Simulation summary

A gallium atom occupying an arsenic lattice site in HfRhAs (space group Pnma, No. 62) (1 in 8) was studied in LDA, where its DOS near E$_F$ (about ±0.4 eV) equals 0.431 states/eV per atom.

Within r2SCAN+SOC, the (11-20) surface of PtCu2 (space group P-3m1) (5.3 Å film) is found to have a DOS near E$_F$ (about ±0.2 eV) of 0.439 states/eV per atom.

Ge$_4$C(11$\bar{2}$0) surface (space group R$\bar{3}$m, No. 166) (5.6 Å film) was studied in r2SCAN, where its DOS near E$_F$ (about ±0.2 eV) equals 0.309 states/eV per atom.

Within PBEsol, a chromium atom occupying a tungsten lattice site in Ti$_3$W$_3$Al$_2$ (space group R32, No. 155) (1 in 12) is found to have a DOS near E$_F$ (about ±0.4 eV) of 1.070 states/eV per atom.

Within r2SCAN+rVV10, a hafnium atom occupying a tantalum lattice site in 2H-tantalum disulfide (space group P6$_3$/mmc, No. 194) (1 in 8) (remark: doubtful: it includes the strain energy of another functional's geometry) is found to have a substitutional energy of -0.86 eV.

In the lab, Mg2SiO4 (forsterite, Pnma) shows a band gap of 8.4 eV (single crystal). magnesium orthosilicate (space group Cmc2$_1$, No. 36) was studied in RS-DDH, where its computed maximum bandgap in the neighbourhood of the Fermi energy equals 8.274 eV and its computed HOMO-LUMO gap equals 8.274 eV.

Neutral interstitial rhodium in Y$_3$IrRhPtZn$_3$ (space group P3, No. 143) (27-atom cell, from the pure elements) was studied in r2SCAN, where its formation enthalpy equals 1.33 eV.

Within HSE06, a neutral iron monovacancy in MgFeRh$_4$Al$_2$ (space group P4/mmm, No. 123) (32-atom cell) is found to have a DOS near E$_F$ (about ±0.4 eV) of 0.270 states/eV per atom, a degree of spin polarisation around E$_F$ of -7.35 %, a net spin magnetization integrated over the cell of 14.02 Bohr magnetons and a largest local spin magnetic moment μ$_{spin}$ of 3.720 Bohr magnetons.

Within r2SCAN, a selenium atom occupying an oxygen lattice site in tetragonal spinel CuRh$_2$O$_4$ (1 in 16) is found to have a unit-cell parameter a of 6.132 Å, a lattice constant c of 8.507 Å, a mean distance between the dopant and its 4 nearest neighbours of 2.309 Å and a change in average atomic volume of 3.925 %.

The neutral hydrogen interstitial in WSTe (space group P$\bar{6}$m2, No. 187) (24-atom cell, from the pure elements) was studied in rVV10, where its formation enthalpy equals 0.35 eV.

Neutral interstitial indium in In$_5$GaSe$_3$S$_3$ (space group P1, No. 1) (36-atom cell, from the pure elements) was studied in PET-OMat-S+D3(BJ) (machine-learned potential), where its formation enthalpy equals 1.11 eV.

Within PBEsol, La$_5$Ag$_3$(110) surface (space group P4/mmm, No. 123) (8.0 Å film) is found to have a computed band gap of 0.00 eV.

Zn4STe3 (space group I-42m) was studied in PET-MAD-S 1.6 (machine-learned potential), where its formation energy per atom equals -0.67 eV/atom.

The (110) surface of Ba5Sr4Mg (space group P4/mmm) (6.1 Å film) was studied in r2SCAN, where its surface energy σ equals 0.34 J m⁻².

Within r2SCAN+rVV10, a neutral Mg vacancy (site 3 of 3) in Mg3S2Se (space group Cc) (48-atom cell, from the pure elements) is found to have a formation enthalpy of 6.16 eV.

FeCo$_4$(101) surface (space group I4/m, No. 87) (7.6 Å film) was studied in r2SCAN+rVV10, where its computed band gap equals 0.00 eV.